Computed values

the gas-phase dissociative electron attachment e⁻ + RuO2Br2 → RuOBr2 + O⁻ was studied in r2SCAN-D4//ωB97X-D3(BJ) (remark: not checked against measurements; a ground state's spin is unsure), where its thermochemical onset at 0 K equals 2.86 eV.